compound	case	functional	remark	result
surface reaction HCOOH(ads) → HCO(ads) + OH(ads) on CH3-covered Ru(0001) (5.9 CH3 per nm²)	surface cell area 1.02 nm²	r2SCAN+rVV10//rev-vdW-DF2	not checked against measurements; an adsorbed state may be short-lived	reaction energy E_rxn, non-interacting separate adsorbates -0.43 eV
surface-fluorinated wurtzite ZnO(10-10), θ(F) = 11.9 nm⁻²	ligand transfer F* + CH3COCl → Cl* + CH3COF, which hands Cl to a top Zn atom (originally bonded to 4 F and 1 O), 1.34 nm² surface cell	RPBE//r2SCAN+rVV10	not checked against measurements; the surface is metastable, as it has a lower form	reaction energy from the separated reactants to the separated products -0.53 eV; reaction energy to the adsorbed products, referenced to the separated reactants, excluding desorption -0.13 eV; product desorption energy -0.40 eV
reaction Ir(MeCp)* + O* → Ir(cyclo[C(CH2)CHCHCHCH])* + OH* on Ir(100)	-	r2SCAN+rVV10//rev-vdW-DF2	this method puts whole depositions too far uphill; an adsorbate's ring lies on the surface, and has nearly left its metal	reaction energy E_rxn, non-interacting separate adsorbates -0.68 eV
Si3H8* → SiH3SiHSiH3* + H*, Ni/Si-terminated NiSi(111), 1.3 iPr-amd nm⁻² precoverage	1.54 nm² cell, iPr-amd: N,N'-diisopropylacetamidinate	r2SCAN+rVV10//rev-vdW-DF2	not checked against measurements; an adsorbed state may be short-lived; only a state on top of the layer, and a chemisorbed one may have been missed; it may split as it lands	reaction energy E_rxn, non-interacting separate adsorbates -1.48 eV